Computed values

Ca2Mg10AlIn2Ga (space group C2) by HSE06 hybrid DFT => V/N 23.7 A^3/atom
Hf5ZrVSb2 (space group Amm2) by MACE-MPA-0 (machine-learned potential) => V/N 21.3 A^3/atom